Relaxed structures from a DFT study of the aqueous cleavage of the Si-N bond of Si(NH2)2(OH)-NHSiH3 (a cluster model of silicon nitride) by water; 2 further explicit waters

They can include metastable forms and fragments. Learned potentials proposed many of the starting structures.

The reactants' complex (15 H, 3 N, 4 O and 2 Si atoms, singlet), relaxed in B3LYP-D4 in a continuum of water:
24
pbc="F F F"
N -1.526 0.593 -0.489
Si -0.426 -0.666 -0.045
N -0.459 -0.666 1.69
O 1.125 -0.399 -0.517
N -0.795 -2.134 -0.858
Si 0.243 -3.142 -1.808
O 2.043 2.045 0.245
O 0.646 1.761 2.625
O -0.077 2.898 -1.324
H -2.077 1.023 0.254
H -2.127 0.426 -1.297
H 0.161 -1.341 2.142
H -1.38 -0.742 2.126
H 1.546 0.456 -0.24
H -1.75 -2.477 -0.755
H -0.546 -4.329 -2.224
H 1.434 -3.605 -1.048
H 0.744 -2.456 -3.028
H 1.644 2.034 1.148
H 1.365 2.499 -0.308
H 1.166 1.552 3.416
H 0.237 0.895 2.346
H -0.616 2.109 -1.049
H -0.573 3.666 -1.002

The products' complex (15 H, 3 N, 4 O and 2 Si atoms, singlet), relaxed in B3LYP-D4 in a continuum of water:
24
pbc="F F F"
N -0.681 0.034 -2.396
Si -0.943 -0.966 -0.669
N -1.65 0.471 -0.018
O 0.736 -1.119 -0.721
N 0.911 1.667 1.295
Si 2.437 1.544 0.482
O -1.158 -1.817 0.846
O -1.793 -2.063 -1.628
O 0.288 -0.614 2.932
H 0.584 0.209 2.475
H -0.11 0.876 -2.275
H -2.188 0.404 0.842
H -2.003 1.22 -0.606
H 1.116 -1.515 0.075
H 0.067 1.364 0.787
H 2.362 1.802 -0.982
H 3.039 0.201 0.669
H 3.343 2.551 1.093
H -0.862 -2.738 0.843
H 0.724 2.56 1.752
H -1.562 0.326 -2.828
H -0.196 -0.549 -3.083
H -2.213 -2.776 -1.127
H -0.248 -1.072 2.243

An intermediate (15 H, 3 N, 4 O and 2 Si atoms, singlet), relaxed in B3LYP-D4 in a continuum of water:
24
pbc="F F F"
N 0.4 1.891 1.329
Si -0.21 0.27 0.256
N 1.415 -0.36 0.473
O -0.437 1.412 -0.963
N -1.478 0.025 1.422
Si -2.833 -1.031 1.258
O 0.787 -1.013 -3.158
O -0.727 -1.038 -0.796
O 2.833 0.439 -1.814
H 1.525 -1.365 0.344
H 1.214 2.337 0.897
H 1.953 -0.08 1.293
H 2.386 0.184 -0.957
H -0.738 1.028 -1.798
H 1.565 -0.517 -2.825
H -3.697 -0.722 0.088
H -3.661 -0.874 2.485
H -2.453 -2.465 1.152
H 0.206 -1.072 -2.365
H -1.496 0.601 2.261
H 0.658 1.679 2.298
H -0.333 2.605 1.368
H -0.574 -1.932 -0.458
H 3.696 0.001 -1.788

An intermediate (15 H, 3 N, 4 O and 2 Si atoms, singlet), relaxed in B3LYP-D4 in a continuum of water:
24
pbc="F F F"
N -2.095 -0.892 -1.759
Si -0.408 -0.417 -0.844
N 0.384 -1.657 -1.711
O -0.589 1.137 -1.378
N 1.35 0.051 0.05
Si 1.859 -0.928 1.458
O 0.414 2.599 0.491
O -1.107 -0.746 0.632
O -1.193 1.505 2.168
H 1.235 1.059 0.332
H -2.852 -0.294 -1.419
H -0.082 -2.27 -2.373
H 1.376 -1.863 -1.649
H -0.198 1.841 -0.752
H -0.725 1.371 3.005
H 1.587 -2.354 1.186
H 1.12 -0.451 2.642
H 3.315 -0.73 1.659
H 0.683 3.527 0.456
H 2.084 0.073 -0.668
H -2.388 -1.86 -1.589
H -2.056 -0.766 -2.775
H -1.166 0.022 1.259
H -0.548 2.041 1.579

An intermediate (15 H, 3 N, 4 O and 2 Si atoms, singlet), relaxed in B3LYP-D4 in a continuum of water:
24
pbc="F F F"
N 1.121 -0.859 1.984
Si -0.02 -0.272 0.827
N -1.222 0.275 2.342
O -1.182 -1.363 0.269
N 1.142 -1.052 -0.655
Si 0.348 -1.163 -2.263
O 1.637 1.972 -1.658
O -0.009 1.202 0.198
O -2.245 2.087 -0.83
H -1.49 -0.48 2.982
H 1.087 -0.582 2.961
H -2.091 0.69 1.991
H -0.775 1.002 2.909
H -2.076 -1.303 0.63
H 2.503 2.062 -1.236
H -0.274 -2.499 -2.351
H 1.399 -1.039 -3.3
H -0.647 -0.091 -2.425
H 1.013 1.675 -0.913
H -1.382 1.73 -0.439
H 2.061 -1.142 1.725
H -2.35 1.604 -1.663
H 1.469 -1.984 -0.374
H 1.983 -0.469 -0.713
